Simulation summary

We ran r²SCANh on Y$_3$ScO$_6$ (yttrium scandium oxide) in R3 (+1% biaxial strain in the (10-10) plane) and found that its calculated direct band gap is 6.146 eV.
When Ga$_3$V$_3$N$_8$ (gallium vanadium nitride) in P$\bar{6}$ is calculated with DFT (LDA) (remark: doubtful: the gap is so narrow that the bands may be crossed or inverted), the calculated direct band gap is 0.625 eV.
We ran PBEsol+D3(BJ) on beta-SiBr$_4$ and found that its calculated direct band gap is 4.210 eV.
We ran AM05 on SnO2 in P42/nmc and found that its calculated direct band gap is 0.596 eV. Experimentally, SnO2 (P42/mnm) has a band gap of 3.6 eV (bulk).
When BaLuO$_2$I in Cmcm (on the lattice of BaBiO2I) is calculated with r²SCAN+D3(BJ), the calculated direct band gap is 3.349 eV.
When zinc-blende ZnSe in F-43m (+3.6% biaxial strain in the (001) plane, other dimensions held) is calculated with LDA (VWN), the calculated direct band gap is 0.739 eV. In experiments on ZnSe (F-43m), the band gap is 2.7 eV (p-type).
When LiBiSbCl in R3m (at 1 GPa) is calculated with DFT (LDA), the calculated direct band gap is 1.034 eV.
We ran HSE06@PBE on Ba$_3$SrTe$_4$ (barium strontium telluride) in Pm$\bar{3}$m (+2% uniaxial strain along [110], other dimensions held) and found that its calculated direct band gap is 2.200 eV.
We ran PBE+D3 on Sb$_2$Se$_3$ in C2/m and found that its calculated direct band gap is 0.185 eV. Experimentally, Sb2Se3 (Pnma) has a smallest direct gap of 1.22 eV.
When PbCl2-type SnCl$_2$ (+1.5% biaxial strain in the (100) plane) is calculated with GLLB-SC, the calculated direct band gap is 5.214 eV. Measurements on unstrained SnCl2 (Pnma) find a band gap of 3.9 eV.
When Sc2InAlN4 in P2/m (-0.5% biaxial strain in the (001) plane) is calculated with DFT-HSE06, the calculated direct band gap is 2.692 eV.
When an ultrathin sheet of GaSe (gallium selenide) is calculated with LDA (VWN), the calculated direct band gap is 1.929 eV.
When wurtzite CdSe in P6$_3$mc is calculated with MS2, the calculated direct band gap is 0.984 eV. Experimentally, it has a band gap of 1.7 eV (hexagonal).
We ran HSE06@PBE on InBr$_3$ (indium bromide) in R$\bar{3}$c and found that its calculated direct band gap is 2.010 eV.
We ran GW (G0W0@PBEsol) on GaScIn$_2$N$_4$ (gallium scandium indium nitride) in Cm and found that its calculated direct band gap is 2.165 eV.
We ran PBE+D3(BJ) on a sheet of Bi3SbSe6 and found that its calculated direct band gap is 1.226 eV.